Crystal  Case  Functional  Shortest bond from adsorbate H to surface Rh [Å]
atomic H on the (111) facet of Rh precovered with 2.5 N,N′-dimethylacetamidinate ligands per square nanometre  1.57 nm² cell, Me-amd: N,N'-dimethylacetamidinate  rev-vdW-DF2  1.85